When the reaction HfCp2Me2 → C12H15Hf* + H* (by C-H scission; HfCp2Me2 = bis(cyclopentadienyl)dimethylhafnium) at a full inhibitor layer of (dimethylamino)trimethylsilane (bound by SiMe3(NMe2) → SiC5H14N* + ½ H2; 1.9 per nm²) on clean (0001) surface of ruthenium (1.57 nm² surface unit cell) is calculated with r2SCAN+rVV10 (remark: the inhibitors move aside, over an unknown barrier), the Bader charge of the reacting Ru atom at the transition state is 0.06 e, the Bader charge of the reacting C atom at the transition state is -0.28 e and the Bader charge of the reacting H atom at the transition state is -0.01 e.